Simulation summary

When ScCu2AlO4 (space group P-3m1) is calculated with DFT-LDA (remark: doubtful), the electron band mass is 0.62 m0.

We ran DFT (PBE) on ordered TlAlS0.5Se1.5 (space group P3m1, No. 156) and found that its electron band mass is 0.10 m0.

We ran DFT (PBEsol) on Ba2GeTe3 (space group P-3m1, No. 164) and found that its electron band mass is 0.22 m0.

We ran RPBE on ScBa2NbO6 (space group Amm2, No. 38) (remark: doubtful) and found that its electron band mass is 1.62 m0.

When ordered Cd0.125Zn0.875O (space group Amm2, No. 38) (at the lattice parameters of MgZn7O8) is calculated with r2SCAN meta-GGA, the electron band mass is 0.16 m0.

As measured, unstrained Sb2Se3 (Pnma) has an electron mass of 2.2 m_e. We ran DFT-LDA on Sb2Se3 (space group Pnma) (-0.75% uniaxial strain along [010]) (remark: doubtful: the k-points may have missed a band edge, or a crossing of bands) and found that its electron band mass is 0.20 m0.

We ran r2SCAN meta-GGA on LaScO3 (lanthanum scandium oxide) (space group P3m1, No. 156) (external pressure of 1.5 GPa) and found that its electron band mass is 1.04 m0.

We ran DFT (PBEsol) on ordered Cd0.6Zn0.4Se (space group R3m, No. 160) (biaxially strained by +0.5% in the (11-20) plane) and found that its electron band mass is 0.06 m0.

We ran DFT (PBE) on NaNbS3 (space group R3c, No. 161) and found that its electron band mass is 0.52 m0.

When AgMg2GaSe4 (space group Pmn2_1, No. 31) is calculated with optB86b-vdW, the electron band mass is 0.15 m0.

We ran GLLB-SC on an atomically thin sheet of WS2 (tungsten(IV) sulfide) (biaxial in-plane strain ε = +0.5%) and found that its electron band mass is 0.30 m0.

We ran DFT (PBEsol) on M'-yttrium orthotantalate and found that its electron band mass is 1.67 m0.